Simulation summary

| formula | system | theory | remark | thermochemical threshold energy at 0 K [eV] |
|---|---|---|---|---|
| gas-phase dissociative electron attachment e⁻ + SH(NEt2) → S(NEt2)⁻ + H | - | r²SCAN-D4//ωB97X-D3(BJ) | not checked against measurements | 1.61 |
| the gas-phase dissociative ionization e⁻ + Rh(allyl) → Rh⁺ + allyl + 2 e⁻ | - | ωB97M-V//ωB97X-D3(BJ) | not checked against measurements; unsure, as CCSD(T) disagrees; an atom's spin-orbit lowering may be too small | 10.16 |
| ion-pair process e⁻ + TiF$_{4}$(CO) → [TiF$_{4}$]⁻ + [CO]⁺ + e⁻ (gas phase) | - | ωB97M-V//ωB97X-D3(BJ) | not checked against measurements | 12.58 |
| gas-phase dissociative electron attachment e⁻ + SnMe3(OPh) → SnMe2(OPh) + CH3⁻ | - | PBE0-D3(BJ)//ωB97X-D3(BJ) | not checked against measurements | 2.91 |
| gas-phase dissociative electron attachment e⁻ + GeH(OMe)2 → Ge(OMe)2 + H⁻ | - | PBE0-D3(BJ)//ωB97X-D3(BJ) | not checked against measurements | 0.52 |
| the gas-phase dissociative electron attachment e⁻ + Ge(NH2)2 → Ge(NH2)⁻ + NH2 | - | r²SCAN-D4//ωB97X-D3(BJ) | not checked against measurements | 3.10 |
| SnH⁻ formation by electron attachment to gas-phase SnHCl with loss of a neutral chlorine atom | - | ωB97M-V//ωB97X-D3(BJ) | not checked against measurements | 2.76 |
| dissociative electron capture by TeBr(NH$_{2}$) in the gas phase giving TeBr + NH$_{2}$⁻ | - | CCSD(T)//ωB97X-D3(BJ) | not checked against measurements | 1.57 |
| the gas-phase ion-pair formation e⁻ + Se(NH2)2 → Se(NH2)⁺ + NH2⁻ + e⁻ | - | PBE0-D3(BJ)//ωB97X-D3(BJ) | not checked against measurements | 10.31 |
| gas-phase dissociative electron attachment e⁻ + TiPhCl3 → TiPhCl2 + Cl⁻ | - | PBE0-D3(BJ)//ωB97X-D3(BJ) | not checked against measurements | 0.60 |
| gas-phase dissociative ionization e⁻ + Mo(NtBu)2(OH) → Mo(NtBu)2 + OH⁺ + 2 e⁻ | - | ωB97M-V//ωB97X-D3(BJ) | not checked against measurements; a ground state's spin is unsure | 17.80 |
| gas-phase ion-pair formation e⁻ + AlF3(OMe2) → AlF2(OMe2)⁺ + F⁻ + e⁻ | - | B2GP-PLYP-D3(BJ)//ωB97X-D3(BJ) | not checked against measurements | 9.71 |
| Cl⁻ + GeF⁺ ion-pair channel of gas-phase GeFCl under electron impact | - | PBE0-D3(BJ)//ωB97X-D3(BJ) | not checked against measurements | 8.27 |
| dissociative attachment process e + ZnBr$_{2}$ → Br⁻ + ZnBr in the gas phase | - | B2GP-PLYP-D3(BJ)//ωB97X-D3(BJ) | not checked against measurements | 0.54 |
| Te(NCO)⁺ + NCO + 2e⁻ channel in electron ionization of gas-phase Te(NCO)$_{2}$ | - | ωB97M-V//ωB97X-D3(BJ) | not checked against measurements | 11.20 |
| dissociative attachment process e + CF$_{3}$SF$_{5}$ → F⁻ + SF$_{4}$CF$_{3}$ in the gas phase | parent molecule: trifluoromethylsulfur pentafluoride | ωB97M-V//ωB97X-D3(BJ) | not checked against measurements | 1.01 |
| dissociative attachment process e + GaH(OH$_{2}$) → H⁻ + Ga(OH$_{2}$) in the gas phase | - | B2GP-PLYP-D3(BJ)//ωB97X-D3(BJ) | not checked against measurements | 2.27 |
| the gas-phase dissociative ionization e⁻ + Y(MeCp)3 → Y(MeCp)2 + MeCp⁺ + 2 e⁻ | - | B2GP-PLYP-D3(BJ)//ωB97X-D3(BJ) | not checked against measurements; a ground state's spin is unsure | 12.07 |
| the gas-phase dissociative ionization e⁻ + SrS → Sr⁺ + S + 2 e⁻ | - | PBE0-D3(BJ)//ωB97X-D3(BJ) | not checked against measurements | 9.28 |
| gas-phase ion-pair formation e⁻ + GaMe2(OMe) → GaMe(OMe)⁺ + CH3⁻ + e⁻ | - | B2GP-PLYP-D3(BJ)//ωB97X-D3(BJ) | not checked against measurements | 9.68 |
| TiBr⁻ formation by electron attachment to gas-phase TiClBr with loss of a neutral chlorine atom | - | CCSD(T)//ωB97X-D3(BJ) | not checked against measurements | 3.79 |
| MoF$_{5}$⁻ + CF$_{3}$ channel of dissociative attachment to Mo(CF$_{3}$)F$_{5}$ in the gas phase | - | PBE0-D3(BJ)//ωB97X-D3(BJ) | not checked against measurements | -2.37 |
| gas-phase dissociative electron attachment e⁻ + BHMeCl → BHCl⁻ + CH3 | - | PBE0-D3(BJ)//ωB97X-D3(BJ) | not checked against measurements | 3.90 |
| the gas-phase dissociative electron attachment e⁻ + C2HF3 → CF2=CH⁻ + F | parent molecule: trifluoroethylene | PBE0-D3(BJ)//ωB97X-D3(BJ) | not checked against measurements | 3.32 |
| dissociative attachment process e + IrO$_{2}$Cl$_{2}$ → Cl⁻ + IrO$_{2}$Cl in the gas phase | - | r²SCAN-D4//ωB97X-D3(BJ) | not checked against measurements | -1.87 |
| electron-induced loss of a singly charged chlorine cation from gas-phase IrCl2(OH) leaving neutral IrCl(OH) and 2 free electrons | - | r²SCAN-D4//ωB97X-D3(BJ) | not checked against measurements; a ground state's spin is unsure | 15.92 |
| gas-phase dissociative ionization e⁻ + InMe2(SiH3) → InMe2 + SiH3⁺ + 2 e⁻ | - | PBE0-D3(BJ)//ωB97X-D3(BJ) | not checked against measurements | 10.82 |
| gas-phase dissociative electron attachment e⁻ + SeMe → Se⁻ + CH3 | - | r²SCAN-D4//ωB97X-D3(BJ) | not checked against measurements | 0.56 |
| dissociative ionization of gas-phase CrO$_{2}$F$_{2}$ by electron impact to give CrO$_{2}$F⁺ + F + 2e⁻ | - | r²SCAN-D4//ωB97X-D3(BJ) | not checked against measurements | 15.51 |
| the gas-phase dissociative electron attachment e⁻ + Y(MeCp)2 → Y(MeCp) + MeCp⁻ | - | PBE0-D3(BJ)//ωB97X-D3(BJ) | not checked against measurements; a ground state's spin is unsure | 2.63 |
| the gas-phase dissociative ionization e⁻ + RuH(CO)3 → RuH(CO)2⁺ + CO + 2 e⁻ | - | CCSD(T)//ωB97X-D3(BJ) | not checked against measurements | 8.89 |
| dissociative attachment process e + NbFCl$_{2}$ → F⁻ + NbCl$_{2}$ in the gas phase | - | PBE0-D3(BJ)//ωB97X-D3(BJ) | not checked against measurements | 2.51 |